Calculated properties

Si-terminated IrSi(011) slab (axes b < a < c) carrying adsorbed SiF₂
functional: rev-vdW-DF2
remark: this method missed its lab check on binding energies
adsorption free energy in the harmonic approximation at 200 °C and 10 Pa: -1.50 eV
adsorption free energy in the harmonic approximation at 300 °C and 10 Pa: -1.24 eV
adsorption free energy in the harmonic approximation at 400 °C and 10 Pa: -0.98 eV

amorphous mixed oxide of indium, gallium and zinc in the atomic proportions 3:1:1, In atom (bonded to 7 O; 3.96 Å from the defect) at an O vacancy holding two H (charge 0; as two H on metals; the missing O was bonded to 2 In and 2 Zn; nearest metals Zn at 1.9 Å, In at 2.2 Å, Zn at 2.5 Å, In at 2.5 Å and Zn at 3.0 Å)
functional: r2SCAN
remark: not checked against measurements; a learned potential made the glass; with the core hole its sign may differ
initial-state In 1s core-level binding energy shift relative to the In average in the defect-free film: 0.25 eV
initial-state In 1s core-level shift (CLS) from the same atom's binding energy in the pristine structure: 0.01 eV

amorphous Si₃N₄, surface groups: 4.3 NH₂/nm² + 4.3 NH/nm², reaction N-H* + Ru(EtCp)(NC4H4) → N-Ru(EtCp)* + pyrrole (Ru(EtCp)(NC4H4) = (ethylcyclopentadienyl)(pyrrolyl)ruthenium) at a full inhibitor layer of acetic acid (bound by AcOH + NH2* → C2H3O2* + NH3; 4.3 per nm²), 1.16 nm² slab cell, gas phase at 10 Pa
functional: transition-state theory on optB88-vdW//r2SCAN+rVV10
remark: not checked against measurements; its edge-sharing tetrahedra may be unusually reactive; one patch of a glass that a learned potential made; the slab has a lower form; with estimated vibrations
Arrhenius parameter Ea for the rate constant from the adsorbed state at 250 °C: 2.11 eV
decadic logarithm of the rate coefficient in s⁻¹ for reaction out of the adsorbed state at 250 °C: -8.1
log10(k_−1/s⁻¹) for the reverse step at 250 °C: 7.0
activation energy from the local Arrhenius slope for gaseous product desorption at 250 °C: 1.07 eV
log10[k_des(product) (s⁻¹)] at 250 °C: 8.4
log10 γ (γ = reaction probability per collision) at 250 °C: -17.0

(101) surface of α-cristobalite SiO₂ with a single-silanol density of 4.9 nm⁻², C atom (in a molecule with no bond to the surface; bonded to 2 H, N and C; one of 3 alike) of intact adsorbed NEt3, adsorption density 0.61 nm⁻²
functional: HSE06 ΔSCF on r2SCAN+rVV10 geometries
remark: not checked against measurements
core-level C 1s binding-energy shift (relative to C bonded to 2 H, N and C in gaseous NEt3): 0.48 eV